First-principles data

| compound | space group | case | theory | calculated E$_{gap}$ [eV] | lab value |
|---|---|---|---|---|---|
| Zn$_5$SeTe$_4$ | R3m | - | r2SCAN+D3(BJ)-ATM | 1.2 | - |
| Ti$_2$TaNbC$_4$ | P2/m | - | HSE06 | 0.0 | - |
| HfSn$_3$SSe$_7$ | P3m1 | - | optB88-vdW | 0.5 | - |
| H$_4$NF-III | - | +1.5% [110]/[001] shear strain | HSE06 | 8.6 | - |
| PdFeOTe | P4/nmm | at 3 gigapascals | N12-SX | 0.0 | - |
| TaCuGeSi | P4/nmm | constrained to the HfCuGeSi lattice | HSEsol | 0.0 | - |
| WAlO4 | C2/m | -1% biaxial strain in the (010) plane | r2SCAN-L | 1.3 | - |
| ScLu2AlO6 | C2/m | - | SG4 | 3.8 | - |
| Ta4V2C3 | P3m1 | on the lattice of Ta4Nb2C3 | HSE06 | 0.0 | - |
| CaZn$_4$Se$_4$Te | Imm2 | +3% [100]/[010] shear strain | PBEsol | 1.0 | - |
| irarsite (IrAsS) | P2$_1$3 | - | DD-r2SCANH | 2.4 | - |
| A15 Ta$_3$Sb | - | - | AM05 | 0.0 | band gap = 0 eV (A15, a metal, no gap) |